Simulation summary

r2SCAN on r2SCAN+rVV10 geometries predicts that a Cl atom (in Cl3Hf; bonded to Hf) of the adsorbed product of the step HfCl4 → HfCl3* + Cl* on clean Mo(110) surface (adsorption density 0.89 nm⁻²) (remark: the product may have lower forms) has a Bader charge on Cl in the ground state of -0.64 e.
r2SCAN on HSE06 geometries predicts that Co on Hf's site in monoclinic HfO2 [P21/c] (charge +1, spin 1, about C1 symmetry, nucleus: Hf with 7 O at 2.03 to 2.37 Å, 4.1 Å from the atom with the most spin) (remark: a lower, rearranged state exists; the ground state is unsure) has a spin density integrated over the atom's Voronoi cell of -0.009 electrons.
r2SCAN meta-GGA predicts that the metal atom (of those within 4 Å) whose 1s level changes most at interstitial H (charge +1) in low-density non-crystalline InGaZnO<sub>4</sub> (mass density 5.24 g/cm³) (remark: such values missed their lab check; a learned potential made the glass; some sites aren't minima in HSE06) has a mean abs(C_Q) of ⁷¹Ga for 11 sites with Ga as that atom of 16.4 MHz, a ⁷¹Ga nuclear quadrupole coupling constant C_Q (smallest absolute value, 11 sites with Ga in that position) of 7.0 MHz, an absolute ⁷¹Ga C_Q (highest of 11 sites where that metal is Ga) of 28.4 MHz and a 1σ width of the distribution of ⁷¹Ga quadrupolar coupling magnitudes C_Q over 11 sites where that atom is gallium of 6.2 MHz.
ωB97X-D3(BJ) gives gaseous In(CH2tBu)Cl2 (name: dichloro(neopentyl)indium) a distance from central In to ligand C of 2.123 angstrom, a distance from central In to ligand Cl of 2.318 angstrom, a smallest C–In–Cl valence angle of 122 deg, a largest angle subtended at In by C and Cl of 129 deg and an angle between two In–Cl bonds of 109 deg.
HSE06 hybrid DFT gives lithium incorporated on the indium sublattice (Li<sub>In</sub>) in InP (q = -2) an on-site IFC of Li (isotropic) of 3.7 eV/Å².
CCSD(T)//ωB97X-D3(BJ) gives the gas-phase reaction MoF6 + SiH3NHSiH3 → Mo(N(SiH3)2)F5 + HF (second reactant: a molecular model of an imide bridge; surface modeled: silicon nitride) (remark: not checked against measurements) a molar reaction enthalpy Δ<sub>r</sub>H at T = 298 K of 2.5 kJ/mol.
r2SCAN meta-GGA predicts that 4H-SiC (P63mc) doped with nitrogen to 1.3×10²¹ cm⁻³ (2.78% of the carbon sites) (periodic supercell, dopant charge state q = 0, h site next to 4 Si, undoped r2SCAN cell parameters, site point group 3m, SOC not included) (remark: not checked against measurements; another form is close in energy, and other methods may prefer it) has a Fermi level position with respect to the conduction band edge (E<sub>F</sub> − E<sub>c</sub>) of 0.325 eV.
r2SCAN-D4//ωB97X-D3(BJ) gives gaseous GaH(NMe2)2 (name: bis(dimethylamido)hydridogallium) (remark: not checked against measurements) an IP_ad of 7.16 eV.
B2GP-PLYP-D3(BJ)//ωB97X-D3(BJ) predicts that the gas-phase electron-impact dissociative ionization e + CoClBr → CoCl⁺ + Br + 2e (remark: not checked against measurements) has an E<sub>th</sub> (thermochemical, 0 K) of 12.29 eV.
optB88-vdW//rev-vdW-DF2 predicts that the reaction CpH* → (Cp)* + H* on Al-terminated γ-TiAl(110) (remark: not checked against measurements) has a Δ<sub>r</sub>E for separately adsorbed species of -0.59 eV.
a collision-limit estimate on ωB97M-V//PBE0-D3(BJ) predicts that the gas-phase reaction HfCl3(NHtBu) → HfCl3 + NHtBu (remark: not checked against measurements) has a log10 of the upper-bound first-order rate constant (s⁻¹) in the high-pressure limit at 200 °C of -28.1, a log10 of the upper-bound first-order rate constant (s⁻¹) in the high-pressure limit at 300 °C of -19.7 and a log10 of the upper-bound first-order rate constant (s⁻¹) in the high-pressure limit at 400 °C of -13.9.
ωB97M-V//r2SCAN+rVV10 with a CCSD(T) cluster correction gives the reaction O-AlEt2* → O-AlHEt* + CH2=CH2 (β-hydride elimination; following O-H* + AlEt3 → O-AlEt2* + C2H6; the grafted Al is bonded to one O and one OH of the surface) on α-cristobalite SiO2(101) with 4.9 single silanols per nm² (1.63 nm² cell) (remark: not checked against measurements) a ΔE<sub>rxn</sub> (separated products) of 1.59 eV, a ΔE<sub>rxn</sub> (adsorbed products, before desorption) of 1.46 eV and a desorption energy of the volatile product of 0.13 eV.
r2SCAN meta-GGA predicts that the platinum–vacancy complex (Pt<sub>Ni</sub>–V<sub>Ni</sub>) in MnP-type NiSi [Pnma] (minimum-energy geometry along the jump path) (remark: a rival form or path lies close; not checked against measurements) has a lowest principal elastic dipole moment (positive sign: defect expands the lattice) of 3.0 eV, a middle principal value of the elastic dipole tensor P<sub>ij</sub> (positive = expands the crystal) of 3.9 eV and a largest principal value of the elastic dipole tensor (positive for lattice expansion) of 4.8 eV.
transition-state theory on r2SCAN+rVV10 gives the reaction Mo(CO)6 → Mo(CO)5* + CO at a full inhibitor layer of trichloro(propyl)silane (bound by Si(nPr)Cl3 + H* → SiC3H7Cl2* + HCl; 2.6 per nm²) on amorphous Si<sub>3</sub>N<sub>4</sub> with surface densities of 4.3 NH<sub>2</sub> and 4.3 NH per nm² (lateral cell area 1.16 nm², under 10 Pa of gas) (remark: not checked against measurements; its edge-sharing tetrahedra may be unusually reactive; one patch of a glass that a learned potential made; the slab has a lower form; with estimated vibrations) an Arrhenius activation energy E<sub>a</sub> with the adsorbed state as initial state, T = 250 °C of 2.37 eV, a base-10 logarithm of the Arrhenius A factor for reaction from the adsorbed precursor state in s⁻¹ at 250 °C of 12.2, a log k (base 10, k in s⁻¹) for the surface reaction from the adsorbed state at 250 °C of -10.6, a log10(k_−1/s⁻¹) for the reverse step at 250 °C of 5.3 and a lg of the reactive collision probability at the surface at 250 °C of -22.3.
r2SCAN+rVV10 predicts that SiMeCl3 adsorbed on bare W(110) (adsorbed without dissociation, 0.88/nm²) (remark: at best metastable, as a reacted form is lower in r2SCAN+rVV10) has a deformation energy of the substrate of 0.08 eV, a molecular deformation energy on adsorption of 0.04 eV, an adsorbate-slab interaction energy, excluding deformation energies of -0.90 eV and a nonlocal dispersion component of E<sub>ads</sub> of -0.51 eV.
HSE06 on r2SCAN+rVV10 geometries gives antipolar orthorhombic (Pbca) ZrO<sub>2</sub> co-doped with 12.5 cat.% Y and 6.25 cat.% Mo (cell and ions relaxed to zero stress, single Zr<sub>26</sub>Y<sub>4</sub>Mo<sub>2</sub>O<sub>64</sub> SQS cell) (remark: not checked against measurements) a calculated band gap E<sub>g</sub> (counting any defect levels) of 3.13 eV.